Computed values

- amorphous In2O3, O atom (neighbours In at 2.11 Å (which has 5 O), In at 2.12 Å (6 O), In at 2.13 Å (6 O), In at 2.34 Å (6 O)), defect-free, quenched sample 3: r²SCAN ΔSCF (remark: not checked against measurements; a learned potential made the glass) O 1s XPS binding energy shift vs. the mean over O atoms in the defect-free film 0.42 eV
- the aqueous cleavage of the Si-N bond of Si(OH)2-NH in the ring Si(OH)2NH(SiH2NH)3 (a cluster model of silicon nitride) by HF, 3 further explicit waters, etchant at 1 mol/L, associative path: ωB97M-V/SMD//B3LYP-D4 (remark: this method missed its lab check) E_elec(RC) rel. to isolated reactants -36.4 kJ mol⁻¹, electronic energy of the first transition state (Si-F bond formation) relative to the separated reactants -15.2 kJ mol⁻¹, electronic energy of the first intermediate (adduct) relative to the separated reactants -72.5 kJ mol⁻¹, INT2 (adduct) electronic energy relative to infinitely separated reactants -75.3 kJ mol⁻¹, ΔE(TS2, Si–N cleavage) relative to separated reactants -56.0 kJ mol⁻¹, electronic energy change from the isolated reactants to the product complex -89.5 kJ mol⁻¹